monoclinic GaAlB2N4 [Cm], (0 1 0) facet, 5.7 Å thick film by PBE0@PBE => computed bandgap energy 4.47 eV
monoclinic In4GaAs5 [Cm], point defect Sn_In (site 4 of 4), substituted fraction x = 1/12 by r²SCAN => computed HOMO-LUMO gap 0.000 eV
rhombohedral YInAlGaO6 [R3], point defect Sn_In, substituted fraction x = 1/4 by TPSS (remark: doubtful) => total spin magnetic moment of the cell 0.926 Bohr magnetons
WHfS2Se2 [Pm] by r2SCAN+rVV10 => density of states N(E) averaged over approximately EF ± 0.4 eV 0.480 states/eV per atom